Simulation summary

QSGW gives trigonal CdZn2Se3 (space group P3m1) (at 4.5 GPa) a calculated E_gap of 2.65 eV.

HSE06 gives Ca2AlGaNb2O10 (space group C2) a calculated E_gap of 4.66 eV.

HSE06 predicts that Zn5S2Se2Te (space group R3m) has a calculated E_gap of 1.29 eV.

vdW-DF3-opt1 gives trigonal Cd5HgS4Te2 (space group P3m1) a calculated E_gap of 0.00 eV.

PBE0 predicts that LuZn3InO6 (space group R3m) has a calculated E_gap of 3.42 eV.

SCAN+rVV10 gives tetragonal CuGa2AsTe2 (space group I-4m2) (remark: doubtful: the gap is so narrow that the bands may be crossed or inverted) a calculated E_gap of 0.11 eV.

HSE06 gives tetragonal Pt2CdAl (space group P4/mmm) (on the lattice of Pt2CdZn) a calculated E_gap of 0.00 eV.

DD-PBE0 predicts that InSBr (space group C2/m) has a calculated E_gap of 3.60 eV.